Simulation summary

1. HoHO in F-43m, CB electrons: HSE06 maximum power factor per unit relaxation time (PF/τ) at 300 K 22 ×10¹⁰ W/(m K² s), maximum power factor per unit relaxation time (PF/τ) at 600 K 64 ×10¹⁰ W/(m K² s), maximum power factor per unit relaxation time (PF/τ) at 900 K 120 ×10¹⁰ W/(m K² s)
2. PtGeSeS2 in C2/m, mobile holes (h⁺): HSE06+SOC maximum power factor per unit relaxation time (PF/τ) at 300 K 3.8 ×10¹⁰ W/(m K² s), maximum power factor per unit relaxation time (PF/τ) at 600 K 9.0 ×10¹⁰ W/(m K² s), maximum power factor per unit relaxation time (PF/τ) at 900 K 14 ×10¹⁰ W/(m K² s)